Computed values

clean In2O3(111) slab with the bixbyite structure, reaction In* + SnCl4(g) → [1 Sn in In's place, with 1 Cl adsorbed]* + InCl3(g) at a top In atom (originally bonded to 5 O), surface area of 1.78 nm² per cell by rev-vdW-DF2//r2SCAN+rVV10 (remark: not checked against measurements) -> reaction energy of the conversion -0.93 eV